Simulation summary

The reaction O-Ti(OiPr)3* + H2O → O-Ti(OH)(OiPr)2* + iPrOH (co-reactant's ligand exchange; following O-H* + Ti(OiPr)4 → O-Ti(OiPr)3* + iPrOH; the grafted Ti is bonded to two O of the surface) on hydroxylated monoclinic HfO2(-111), with 2.3 terminal OH and 2.3 bridging OH per nm² (1.31 nm² cell) was studied in r2SCAN+rVV10, where its net charge of the reacting Hf atom from Bader analysis of the transition state equals 2.75 e, its net charge of the reacting Ti atom from Bader analysis of the transition state equals 2.25 e and its net charge of the reacting H atom from Bader analysis of the transition state equals 0.64 e.
Within r2SCAN+rVV10, the ligand transfer F* + Zn(C2H5)2 → C2H5* + ZnF(C2H5), which hands C2H5 to a top Hf atom (originally bonded to 6 F) on HfF4(100) surface (1.52 nm² cell) is found to have a Bader charge of the reacting Hf atom in the activated complex of 2.81 e, a Bader charge of the reacting F atom in the activated complex of -0.74 e, a Bader charge of the reacting Zn atom in the activated complex of 1.05 e and a Bader charge of the reacting C atom in the activated complex of -0.53 e.